Calculations on a C atom (in C12H30HfN3; bonded to 2 H, N and C; one of 6 alike) of the adsorbed product of the step O-H* + Hf(NEt2)4 → O-Hf(NEt2)3* + HNEt2 on hydroxylated α-cristobalite SiO2(101) (single silanols, 4.9 OH/nm²) (areal coverage of 0.61 per square nanometer) with PBEsol ΔSCF on r2SCAN+rVV10 geometries (remark: not checked against measurements; the product may have lower forms) yield a core-level C 1s binding-energy shift (relative to C bonded to 2 H, N and C in gaseous Hf(NEt2)4) of -0.11 eV.

Calculations on W on Se's site beside a vacancy of Se across the layer in free-standing monolayer 2H-WSe2 with dielectric-dependent range-separated hybrid r2SCAN yield a favoured charge state q for EF in the middle of the gap of 0.00 e, a most positive stable charge state of 1 e and a minimum stable charge state of -1 e.

Calculations on an O atom (bonded to 2 In and 1 Ga; to 3 In and 1 Ga without the defect; 3.34 Å from the defect) at an O vacancy (charge +2; the missing O was bonded to 2 In and 1 Ga; nearest metals Ga at 1.9 Å, In at 2.2 Å, In at 2.2 Å, In at 3.4 Å and In at 3.8 Å) in a-InGaZnO (In:Ga:Zn = 3:1:1) with DFT (r2SCAN) (remark: such values missed their lab check; a learned potential made the glass; includes a lasting rearrangement of the glass) yield a ¹⁷O QCC (C_Q) of -2.54 MHz and an asymmetry ηQ of the quadrupole coupling tensor of 0.80.

Calculations on the second transition state in the aqueous cleavage of the Si-Ge bond of Si(SiH3)2(OH)-GeH3 (a cluster model of SiGe) by water (3 further explicit waters, in pure water, direct path with no adduct; at this point: H transfer) with B3LYP-D4/C-PCM yield a Si–Ge distance to the leaving group of 4.154 Å and a magnitude of the imaginary frequency ν‡ of 853 1/cm.

With DFT (r2SCAN), we obtain for a vacancy of Ga next to interstitial H in zinc-blende GaP (F-43m) (charge 0, C3v symmetry, local vibrational mode: the highest of 2, mainly a stretch of P-H) (remark: a nearby empty level may soften the modes too much) a mode frequency (harmonic) of 2391 1/cm, a harmonic vibrational frequency (64-site supercell, single k-point) of 2355 1/cm and a harmonic LVM frequency ω after D-for-H substitution at the defect of 1717 1/cm.

With DFT-LDA, we obtain for calcium-doped ZrO2 in the polar Pca2_1 phase, Ca on 3.12% of cation sites with compensating V_O on 1.56% of O sites ((111) thin film under +3% epitaxial strain, equal biaxial, one Zr31CaO63 SQS supercell, single-domain, Cartesian 1 along the longest lattice vector of the polar cell, 3 along +P with fluorite as the zero of polarization) (remark: not checked against measurements) a stress-form piezoelectric constant (e33) of -1.22 C/m², a stress-form piezoelectric constant (e31) of -1.31 C/m², a stress-form piezoelectric constant (e32) of -1.94 C/m², a stress-form piezoelectric constant (e15) of -0.13 C/m² and a stress-form piezoelectric constant (e24) of 1.15 C/m².

Calculations on the band of the twist of SiH2 bonded to Cl and Ge (one mode per cell) at the reacting site after the step SiH2Cl2(g) → SiH2Cl* + Cl* (at two bonded surface atoms (bare Ge and bare Ge)) on otherwise H-saturated Si(110) surface (1.3 nm² per periodic cell) with rev-vdW-DF2 (remark: not checked against measurements; the product may have lower forms) yield an IR intensity per cell from the dynamic dipole normal to the surface of 0.2 km/mol.

With rev-vdW-DF2, we obtain for the reaction Si3H8* → SiH3SiH2SiH2* + H* on Ni-terminated δ-Ni2Si(100) (axes b < a < c) (remark: the barrier may be too low, as DFT didn't follow the whole path; it probably has a faster way to split) a stretched Si-H bond length in the TS geometry (bond breaking) of 2.10 Å, an absolute value of the transition-state imaginary frequency, frozen slab of 395 1/cm, a net Bader charge of the adsorbate at the transition state of 0.20 e and a ZPE correction to Ea,fwd of -0.04 eV.

Calculations on the 180° polarization domain wall on (10-10) in wurtzite-structure ZnO (IDB* zigzag inversion domain boundary, +5% biaxial strain perpendicular to the c axis) with HSE06 on r2SCAN+rVV10 geometries (remark: not checked against measurements) yield a domain wall formation energy per unit area of 104.9 mJ/m² and a domain-wall migration barrier per unit area of 99.6 mJ/m².

With RPBE//r2SCAN+rVV10, we obtain for the etch step *NiCl + *Cl → NiCl2(g) (the Ni is an adatom, and takes Cl from the terrace) on NiAl(110) with a terrace Cl coverage of 4.3 nm⁻² (0.92 nm² slab cell) (remark: not checked against measurements; the open-shell product is less sure; the product is barely a minimum) a desorption energy of the product molecule of 1.42 eV.

Calculations on Ca-doped SrTiO3 perovskite (4 Ca replacing Sr per 8 f.u.) (one quasi-random cell, (001) film at -3% biaxial strain, space group P42mc) with DFT (PBEsol) (remark: not checked against measurements; the perovskite cell's tilts and polarity may come from its cation order; for one orientation of the dopants) yield a strain energy E_strain relative to the zero-stress cell of 71.3 meV per formula unit.

With DFT (r2SCAN), we obtain for an O atom (bonded to 2 Ga and 1 Zn; 3.12 Å from the defect) at an O vacancy holding one H (charge -1; as H on metal; the missing O was bonded to 2 Ga and 1 Zn; nearest metals Ga at 1.6 Å, Zn at 1.7 Å, Ga at 2.1 Å, Ga at 3.1 Å and Zn at 3.5 Å) in amorphous InGaZnO4 (cooled at 3 K/ps) (remark: such values missed their lab check; a learned potential made the glass; it may ionize in a larger cell; metals trap two of the electrons, and in HSE06 such forms are almost never as stable as charge +1) a ¹⁷O QCC (C_Q) of 5.40 MHz and an asymmetry ηQ of the quadrupole coupling tensor of 0.48.

Calculations on a free-standing (100) film of 6 cation layers cut from antipolar orthorhombic (Pbca) HfO2 (indexed on a 10.0 × 5.2 × 5.0 Å cell, with 1 × (O replaced by 2 F) on each face per 26 Å² cell) with one-shot HSE06 on r2SCAN+rVV10 orbitals and geometries (remark: not checked against measurements; the k-mesh can miss a band edge) yield an average bulk-based EA of the two surfaces of 3.79 eV.

Calculations on the surface reaction cyclo[CH2CH2CHCHCH](ads) → CpH(ads) + H(ads) on NiSi2(111) with Si termination with harmonic transition-state theory on RPBE//rev-vdW-DF2 (remark: the barrier may be too low, as DFT didn't follow the whole path) yield a lg(k_fwd/s⁻¹) at 200 °C of 4.5, a lg(k_fwd/s⁻¹) at 300 °C of 6.2, a lg(k_fwd/s⁻¹) at 400 °C of 7.4 and a log10 of the reverse rate coefficient in s⁻¹ per surface site at 300 °C, for unit coverages of the reacting species of 6.7.

With r2SCAN+rVV10, we obtain for polar orthorhombic (Pca21) HfO2 with La on 6.25% of the cation sites and Nb on 6.25% of the cation sites (stress-free, one quasi-random Hf28La2Nb2O64 cell) an average Born effective charge of La of 4.34 e, an average Born effective charge of Hf of 5.24 e, an average Born effective charge of Nb of 6.17 e and an average Born effective charge of O of -2.62 e.

Calculations on the etch step *GeF2 + HCl(g) → *GeF2-Cl + H (on 1 O) (HCl splitting its H-Cl bond) on fluorinated rutile GeO2(110), with 5.6 terminal F and 5.6 bridging F per nm² (at a site with one Ge that starts bonded to O at 1.84, O at 1.84, O at 1.86, O at 1.86, F at 1.92 and F at 1.92 Å, 1.07 nm² cell) with RPBE//r2SCAN+rVV10 (remark: not checked against measurements; other bonds change too; sensitive to the slab's thickness; the product isn't quite the equation's) yield a reverse barrier of 0.11 eV.

Calculations on magnesium-doped HfO2 in the polar Pca2_1 phase, Mg on 3.12% of cation sites with compensating V_O on 1.56% of O sites ((001) film, 0% biaxial strain, Hf31MgO63 SQS cell, homogeneous polarization switching with polar and spacer layers interchanged) with r2SCAN+rVV10 (remark: not checked against measurements) yield a ferroelectric switching barrier of 57.7 meV per formula unit, an energy offset of the reversed-polarization state from the starting state, without dopant migration of 17.4 meV per formula unit and a half of the polarisation reversal 2P_s along the c-axis of 51.1 μC cm⁻².

With transition-state theory on r2SCAN+rVV10, we obtain for bis(ethylcyclopentadienyl)ruthenium adsorbed on a full inhibitor layer of butylphosphonic acid (bound by BuPO3H2 → PC4H10O3* + ½ H2; 5.4 per nm²) on bare Cu(111) (1.48 nm² cell) (remark: not checked against measurements; with estimated vibrations) a decadic logarithm of the molecular desorption rate constant in s⁻¹ at 150 °C of 12.4.

With transition-state theory on ωB97M-V//r2SCAN+rVV10, we obtain for the reaction Mo(CO)6 → Mo(CO)5* + CO at a full inhibitor layer of ethanol (bound by EtOH + OH* → C2H5O* + H2O; 5.4 per nm²), less one molecule per cell, on a-Al2O3 with an OH site density of 7.2 sites/nm² (in-plane cell area 1.11 nm², pressure of the gas 10 Pa) (remark: not checked against measurements; an unconfirmed saddle; one patch of a glass that a learned potential made; the separated products may be too high; the slab has a lower form; with estimated vibrations) a base-10 logarithm of the per-site net rate in s⁻¹ at 150 °C, assuming no competing reactions of -31.3, a base-10 logarithm of the per-site net rate in s⁻¹ at 250 °C, assuming no competing reactions of -25.4 and a base-10 logarithm of the per-site net rate in s⁻¹ at 350 °C, assuming no competing reactions of -21.3.

Calculations on anatase TiO2 with 2 Gd for Ti and 1 O vacancy in 8 formula units (lowest arrangement found, stress-free, space group P1, the ideal anatase cell's axes a ≤ b) with DFT-LDA (remark: the same calculation in r2SCAN+rVV10 missed its lab check; the anatase cell is probably only metastable; the anatase cell is partly reconstructed) yield an a-axis soft-mode frequency of 55 1/cm, a frequency of the soft mode polarized along b of 207 1/cm, a soft-mode frequency along the c axis of 55 1/cm, a fraction of the a-axis ionic permittivity due to the soft mode of 0.15, a Δε_soft/ε_ion along b of 0.09 and a fraction of the c-axis ionic permittivity due to the soft mode of 0.11.

With DFT (r2SCAN), we obtain for Li migration by the interstitial mechanism in bixbyite In2O3 (Ia-3) (path: the lowest for long-range travel, charge +1) (remark: not checked against measurements) an activation energy for migration under hydrostatic strain, volume change -1.5% of 0.454 eV, an activation energy for migration under hydrostatic strain, volume change +1.5% of 0.471 eV, a diffusion barrier with -2% equibiaxial strain applied in the (001) plane (most favourable orientation) of 0.438 eV, a diffusion barrier with +2% equibiaxial strain applied in the (001) plane (most favourable orientation) of 0.454 eV, an activation energy for migration in the most favorable orientation, uniaxially stressed along [110] to -1% strain of 0.438 eV and an activation energy for migration in the most favorable orientation, uniaxially stressed along [110] to +1% strain of 0.451 eV.

Calculations on the dissociative attachment of a free electron to GeF2(NH2) (gas phase, products GeF(NH2)⁻ and F) with CCSD(T)//ωB97X-D3(BJ) (remark: not checked against measurements) yield a 0 K thermochemical threshold energy of 3.01 eV.

With DFT (r2SCAN), we obtain for an O atom (neighbours Ga at 1.88 Å (which has 4 O), Ga at 1.95 Å (6 O), In at 2.08 Å (5 O); H at 2.21 Å; 2.21 Å from the defect) at an O vacancy holding two H (charge +1; as two H on metals; the missing O was bonded to 1 In and 3 Ga; nearest metals Ga at 2.1 Å, Ga at 2.3 Å, In at 2.3 Å, Ga at 2.9 Å and In at 3.6 Å) in amorphous indium gallium oxide with an atomic In:Ga ratio of 1:5 (remark: a learned potential made the glass; the structure isn't a minimum in HSE06; this form is never the stable one in HSE06) a s-orbital spin population in the atom's PAW sphere of 0.004 electrons and a p contribution to the atom's net spin in its projector augmented-wave (PAW) sphere of 0.086 electrons.

Calculations on the reaction RuOBr(g) + e⁻ → RuO⁺(g) + Br(g) + 2e⁻ with B2GP-PLYP-D3(BJ)//ωB97X-D3(BJ) (remark: not checked against measurements; a ground state's spin is unsure) yield a 0 K thermochemical threshold energy of 11.54 eV.

Calculations on D011 Al3Ni (single-crystalline, (101) top surface, in-plane current with I ⟂ [010], specularity parameter p = 0 at all surfaces) with r2SCAN + a Boltzmann size-effect model (remark: not checked against measurements; its bulk resistivity comes from a calculation that missed its lab check) yield a ρ(295 K) of a square wire, w = h = 5 nm of 51.3 μΩ-cm, a ρ(295 K) of a square wire, w = h = 10 nm of 32.8 μΩ-cm and a ρ(295 K) of a square wire, w = h = 20 nm of 23.4 μΩ-cm.

Calculations on the reaction Y* + 3 F* + 2 pyridine(g) → Y vacancy + YF3(py)2(g) (py = pyridine) at a top Y atom (originally bonded to 8 F) on (010) surface of YF3 (1.66 nm² slab cell) with RPBE//r2SCAN+rVV10 (remark: not checked against measurements) yield a total reaction energy per atom removed of 1.67 eV.

Calculations on Hg incorporated on the Ga sublattice (Hg_Ga) in beta-gallium(III) oxide (Ga site in a shell of 6 O, mean radius 2.00 Å, charge states 0 and -1 with net moments of 1 μB and 0 μB respectively) with HISS (remark: the host also self-traps holes; such values missed their lab check) yield a full width at half maximum of the emission band at 0 K for hole capture at charge -1 of 0.46 eV.

With RPBE ΔSCF on r2SCAN+rVV10 geometries, we obtain for a surface Ir atom (bonded to 9 Ir, and to S of the adsorbate; 1.1 Å below the adsorbate-free surface's top heavy atom) beside intact adsorbed BuSH on Ir(111)-(2×2) with 0.25 ML of O in fcc sites (areal coverage of 0.98 per square nanometer) (remark: its lab check passed, but had no case like this) an Ir 4f7/2 binding energy (referenced to the Fermi level, calibrated to one measured line) of 60.49 eV and an Ir 4f7/2 CLS relative to the substrate component of -0.31 eV.

With r2SCAN+rVV10, we obtain for one H2O molecule in organosilicate glass (SiCOH) with one methyl group to three Si (modelled as Si30C10O55H30) (at one cell's bottleneck, centred 0.85 Å from the nearest atom of the undisturbed glass, closest contact H to O 1.95 Å) (remark: not checked against measurements; the glass is a bond-switching model; a lower path may be missing) an Ea for permeation (highest transition state on the easiest route through the glass vs. the free gas) of -0.01 eV, a diffusion energy barrier ΔE_diff (top of the easiest pathway through the glass, with the lowest-energy site as zero) of 0.49 eV and a ZPVE contribution to the permeation energy barrier of 0.07 eV.

With optB88-vdW on rev-vdW-DF2 geometries, we obtain for an ordered monolayer of the alcohol C4H10O (R-OH → RO* + H*, R = butyl, H* on a surface anion) on bare Cu2O(111) (4.84 molecules per nm², 3 per cell) (remark: not checked against measurements; a non-stoichiometric surface may be more stable; not every molecule is bonded to the surface; protons moved, so the layer isn't quite the equation's product; includes a rearrangement of the surface) a ΔE_rxn per molecule (vs uncoated surface + gas, negative if favourable) of -1.46 eV.

Calculations on Mo(CH3NCH2) adsorbed on Si-terminated Mo5Si3(110) with rev-vdW-DF2 (remark: this method missed its lab check) yield a ΔE_form (ref. Mo(s), CH4(g), NH3(g), H2(g)) of 2.41 eV.

Calculations on gaseous Al(MeCp) (name: (methylcyclopentadienyl)aluminium) with PBE0-D3(BJ)//ωB97X-D3(BJ) (remark: not checked against measurements) yield a VIE of 7.70 eV and an ionization energy (adiabatic) of 7.33 eV.